First-principles data

InGa4N2As3 in R3m by PET-OMat-S (machine-learned potential) → volume 19.6 Å³/atom